## BaGaAlTe4, (100) film, about 8 Å thick (on the ordered crystal's own axes), with S for the outermost Te
hybrid DFT (HSE06) results
calculated band gap: 3.0 eV